We ran r2SCAN+rVV10 on rescaled PBEsol geometries on N atom adsorption on the (110) surface of nickel monoaluminide (NiAl) [Pm-3m, cubic] (vicinal (5 4 -1), unreconstructed, [1-11] step direction, terrace width 10.5 Å, N in the middle of the terrace (2 Al + 2 Ni of the terrace), 9.9 Å of step per N) (remark: not checked against measurements) and found that its E − E(most stable terrace site) is 0.07 eV.
When adsorbed atomic B on the (111) surface of Cu [Fm-3m] (unreconstructed, with the A step (close-packed, with a square microfacet), on the vicinal (557) surface with terraces 12.4 Å wide, one B per 7.6 Å of step, with B at the step, bonded to 2 Cu of the step's foot and 2 Cu of the step's edge) is calculated with PBEsol (remark: not checked against measurements), the E − E(most stable terrace site) is -1.17 eV.
We ran RPBE on rescaled PBEsol geometries on adsorbed atomic F on the (111) surface of Co [Fm-3m] (unreconstructed, with the B step (close-packed, with a triangular microfacet), on the vicinal (332) surface with terraces 11.3 Å wide, one F per 7.3 Å of step, with F in the terrace's middle, in an fcc hollow, bonded to 3 Co of the terrace) (remark: not checked against measurements) and found that its E − E(most stable terrace site) is 0.06 eV.
When adsorbed atomic H on the (111) surface of Al [Fm-3m] (unreconstructed, with the B step (close-packed, with a triangular microfacet), on the vicinal (332) surface with terraces 13.1 Å wide, one H per 8.5 Å of step, with H at the step, bonded to 2 Al of the step's edge) is calculated with RPBE on rescaled PBEsol geometries (remark: not checked against measurements), the E − E(most stable terrace site) is -0.07 eV.
We ran PBEsol on C atom adsorption on the (110) surface of ruthenium aluminide (RuAl) [Pm-3m, cubic] ((5 4 -1) stepped surface, unreconstructed, step direction [1-11], terrace width 10.9 Å, one C every 10.3 Å along the step, C at the step bonding to 1 edge Ru, 1 terrace Ru, 1 Ru at the step base and 1 Al at the step base) (remark: not checked against measurements) and found that its E − E(most stable terrace site) is -0.63 eV.